Formula, Space group, System, Functional, Result, experiment
Hf6RuSb2, P-62m, -, r²SCAN, density 12.45 g/cm³; energy above competing phases 8 meV/atom; cohesive energy 6.05 eV/atom; states at Fermi level 0.64 per eV per atom, -
BaNdO(BO3), P-62m, -, PBE0, density 5.55 g/cm³, -
Na2SeO4, Fddd, -, r2SCAN+rVV10, density 3.32 g/cm³; energy above competing phases -132 meV/atom; cohesive energy 3.86 eV/atom, density 3.213 g/cm³ (orthorhombic)
MgPtI6, R-3, -, optB86b-vdW, density 6.11 g/cm³; energy above competing phases 95 meV/atom, -
rock-salt SnS, -, -, vdW-DF-cx, density 5.23 g/cm³; energy above competing phases 44 meV/atom; states at Fermi level 0.01 per eV per atom, "SnS (orthorhombic, Pnma): density 5.22 g/cm³ (298 K)"
LiBiTe2, Pmn21, -, r2SCAN+D4, density 5.94 g/cm³, -
NdGd(BO3)2, P21/m, -, r²SCAN, density 6.10 g/cm³; energy above competing phases 19 meV/atom, -
KBr3, Pbca, -, r2SCAN+rVV10, density 3.53 g/cm³; energy above competing phases 10 meV/atom; cohesive energy 2.37 eV/atom, -
ScCuBe4, P-6m2, -, r²SCAN, density 3.61 g/cm³; energy above competing phases 9 meV/atom; cohesive energy 4.06 eV/atom; states at Fermi level 0.33 per eV per atom, -
NiSi4, R-3m, -, r²SCAN, density 3.68 g/cm³; energy above competing phases 103 meV/atom; cohesive energy 4.77 eV/atom; states at Fermi level 0.30 per eV per atom, -
BiSe2, C2/m, -, r2SCAN+rVV10, density 7.27 g/cm³; energy above competing phases 41 meV/atom; cohesive energy 2.97 eV/atom, -
Li3Ba2F7, P-421m, -, r²SCAN, density 3.92 g/cm³; energy above competing phases 70 meV/atom; cohesive energy 4.87 eV/atom, -
lizardite-1T (Mg3Si2O5(OH)4), -, -, r2SCAN+rVV10, density 2.62 g/cm³; energy above competing phases -6 meV/atom; cohesive energy 5.24 eV/atom, density 2.55 g/cm³ (lizardite)
BaOsPF, P4/nmm, -, r²SCAN, density 7.99 g/cm³; energy above competing phases 0 meV/atom; cohesive energy 5.68 eV/atom; states at Fermi level 0.16 per eV per atom, -
ThCuSn, Imm2, -, r²SCAN, density 9.61 g/cm³; energy above competing phases 20 meV/atom; cohesive energy 4.86 eV/atom; states at Fermi level 0.59 per eV per atom, -
MgRuB, P6222, -, r²SCAN, density 5.70 g/cm³; cohesive energy 4.92 eV/atom; states at Fermi level 0.144 per eV per atom, -
ThCl3, P63/m, no spin, r2SCAN+rVV10, density 5.45 g/cm³; cohesive energy 4.93 eV/atom; states at Fermi level 0.268 per eV per atom, -
ordered Rb1.5Li1.5As, R-3m, -, r2SCAN+rVV10, density 2.91 g/cm³; cohesive energy 2.29 eV/atom, -
CaHF, P4/nmm, -, r²SCAN, density 2.49 g/cm³; energy above competing phases 16 meV/atom; cohesive energy 4.21 eV/atom, -
LaAc3Sb2, P-4m2, -, r²SCAN, density 7.94 g/cm³; cohesive energy 4.21 eV/atom, -
KNaC6Cl, R3m, -, r2SCAN+rVV10, density 2.16 g/cm³; energy above competing phases 21 meV/atom; cohesive energy 6.01 eV/atom; states at Fermi level 0.22 per eV per atom, -
CoGa10, P4/mmm, -, r²SCAN, density 6.79 g/cm³; energy above competing phases 145 meV/atom; cohesive energy 2.93 eV/atom; states at Fermi level 0.38 per eV per atom, -
rock-salt GeS, Fm-3m, -, r2SCAN+rVV10, density 4.49 g/cm³; cohesive energy 3.75 eV/atom; states at Fermi level 0.003 per eV per atom, GeS (Pnma): cohesive energy 715 kJ/mol (heats of formation); GeS (amorphous): density 3.31 g/cm³
USi3, Pm-3m, -, r²SCAN, density 8.20 g/cm³; energy above competing phases 9 meV/atom; states at Fermi level 0.46 per eV per atom, "density 8.15 g/cm³ (cubic, theoretical density)"
LiBa2NpO6, I4/m, -, r²SCAN, density 6.94 g/cm³; cohesive energy 5.65 eV/atom, -
BaMg2Au4Si2, P4/mmm, -, PBEsol, density 9.88 g/cm³; states at Fermi level 0.30 per eV per atom, -
VB2PO8, P-4, -, r²SCAN, density 2.72 g/cm³; energy above competing phases 24 meV/atom; cohesive energy 6.06 eV/atom, -
Cs4W3Mo3O20, C2, -, r²SCAN, density 4.77 g/cm³; energy above competing phases 22 meV/atom; cohesive energy 5.64 eV/atom, -
NbP3O10, P1, -, r²SCAN, density 2.60 g/cm³; energy above competing phases 77 meV/atom; cohesive energy 5.55 eV/atom, -
KBaCo2O4, I-4, -, r2SCAN+U, density 4.96 g/cm³; energy above competing phases 36 meV/atom, -
TlTaTe2, P-6m2, -, r²SCAN, density 9.43 g/cm³; energy above competing phases 82 meV/atom; cohesive energy 3.96 eV/atom; states at Fermi level 0.677 per eV per atom, -
LiMgSn4, P4/mmm, -, r²SCAN, density 5.86 g/cm³; energy above competing phases 139 meV/atom; cohesive energy 2.76 eV/atom; states at Fermi level 0.42 per eV per atom, -